First-principles data

orthorhombic ZrTa₂ (No. 69) / DFT-PBE / shear sound speed (polycrystalline): 1.798 km s⁻¹ / Debye temperature (elastic): 223.7 K